Calculated properties

Q: What does rev-vdW-DF2 give for ordered GeS0.5Se0.5 [No. 31] (under biaxial strain of +0.8% in the (010) plane)?
A: The volume per atom is 22.5 Å^3/atom.

Task: estimate the HSE06 result for Ca7Bi3O2 [No. 139] (under biaxial strain of +2.4% in the (001) plane).
Answer: volume per atom 25.8 Å^3/atom